First-principles data

At the r²SCAN level, orthorhombic Mg2GeSiN4 (Pmn21) shows a shear modulus μ of 93 GPa and an E of 236 GPa. At the r²SCAN level, the (10-2) surface of BaMgP2O7 (P21/c) shows a surface energy γ of 0.72 J m-2.